Simulation summary

Formula & Space group & Functional & Remark & Magnetic moment [μB/atom] \\
\hline
K2CaOsO6 & Fm-3m & DFT-PBE & - & 0.00 \\
K₃Bi₅O₁₂ & No. 6 & DFT-r2SCAN & - & 0.00 \\
Li₂NdIn & No. 225 & DFT-r2SCAN & 4f moments left out & 0.00 \\
ψ-Au₃In₂ & - & DFT-r2SCAN & - & 0.00 \\
PdGeI₆ & No. 146 & rev-vdW-DF2 & - & 0.00 \\
Hg2AuGaO4 & P2/m & DFT-r2SCAN & - & 0.00 \\
AgHgF₈ & No. 44 & DFT-PBE & - & 0.10 \\
Cs2RbNa(O2)2 & C2 & DFT-r2SCAN & - & 0.00 \\